Calculated properties

[LDA] La3Bi2Te [Immm], (001) face, 13.8-Å-thick slab (remark: doubtful: it includes the strain energy of another functional's geometry): surface energy = 1.13 J/m2